First-principles data

[r2SCAN+rVV10] 6-cation-layer unsupported (101) slab of anatase TiO2 (space group I41/amd), 2×1 cell, bare, doped with 1 Mg for Ti and 1 O vacancy per 39 Å² cell, dopants in the second cation layer (remark: this method missed its lab check): Mg segregation energy relative to the central layer of the film, negative for favorable segregation = -0.102 eV per Mg